Simulation summary

| Crystal | Space group | System | Functional | Remark | Result |
|---|---|---|---|---|---|
| gas-phase dissociative ionization e⁻ + SiH2(NEt2) → SiH2⁺ + NEt2 + 2 e⁻ | - | - | B2GP-PLYP-D3(BJ)//ωB97X-D3(BJ) | not checked against measurements | thermochemical threshold Eth(0 K) 11.92 eV |
| W (110), bare | - | reaction [C5H13O2Si]* + Mo(CO)6 → [C5H13O2Si]Mo(CO)5* + CO at a full inhibitor layer of trimethoxy(propyl)silane (bound by Si(nPr)(OMe)3 → SiC5H13O2* + CH2O* + ½ H2; 2.0 per nm²), 1.48 nm² supercell, gas pressure 10 Pa | transition-state theory on rev-vdW-DF2//r2SCAN+rVV10 | not checked against measurements; an unconfirmed saddle; the separated products may be too high; with estimated vibrations | lg(r_net / s⁻¹) per site, competing pathways excluded, T = 150 °C -16.4; lg(r_net / s⁻¹) per site, competing pathways excluded, T = 250 °C -13.8; lg(r_net / s⁻¹) per site, competing pathways excluded, T = 350 °C -11.9 |
| amorphous Si3N4 with 4.3 NH2 and 4.3 NH per nm² | - | reaction [C2H3O2]* + HfCpCl3 → Cl* + [C2H3O2]Hf(C5H5)Cl2 (HfCpCl3 = trichloro(cyclopentadienyl)hafnium) at a full inhibitor layer of acetic acid (bound by AcOH + NH2* → C2H3O2* + NH3; 4.3 per nm²), 1.16 nm² cell | r2SCAN+rVV10 | not checked against measurements; from a constrained structure, not a true saddle; its edge-sharing tetrahedra may be unusually reactive; one patch of a glass that a learned potential made; the slab has a lower form; the true top may be higher | transition-state level, with the zero of energy at the separated reactants 0.38 eV; Ea from the adsorbed state 1.39 eV |
| ZnInGaO4 | R3m | Na on Ga's site | r2SCAN | - | QTAIM charge of the Na atom with the defect in the 0 charge state 0.85 e; QTAIM charge of the Na atom with the defect in the -2 charge state 0.85 e |
| anatase TiO2 supercell of 8 formula units with 1 Ca and 2 Ta substituting for Ti | - | lowest-energy config. found, stress σ = 0, s.g. P1, ideal anatase axes a ≤ b | PBEsol | not checked against measurements | cell parameter a 3.783 Å; cell length b 3.857 Å; lattice parameter c 10.259 Å; Vf.u. 37.43 Å^3; largest departure of a unit-cell angle from 90° 0.3 deg |
| Ir | No. 225 | under uniaxial tension along [100], all other stress components relaxed | r2SCAN | this method missed its lab check; in r2SCAN an instability sets in before the peak | ideal tensile strength (ITS, first local maximum in true stress) 51.5 GPa; ideal strength normalized by Young's modulus 0.105 |
| Rh_3 on monolayer h-BN | - | lowest-energy flat-lying configuration | r2SCAN+rVV10 | - | d_min(Rh-Rh) in the cluster 2.42 Å; shortest distance to a surface N atom 2.20 Å; cluster net charge from Bader analysis 0.14 e; net Hirshfeld spin moment of the cluster 4.8 μB; cluster–support adhesion energy, E_adh (gas-phase cluster fixed in the adsorbed geometry as reference, positive for binding) 1.65 eV |
| a single Ru adatom on Co(0001) with Ag in a quarter of its top layer | - | - | RPBE | the same calculation in r2SCAN+rVV10 missed its lab check on metal adatoms; the added element's arrangement is assumed | E_ads (vs. isolated atom, negative = bound) -4.619 eV |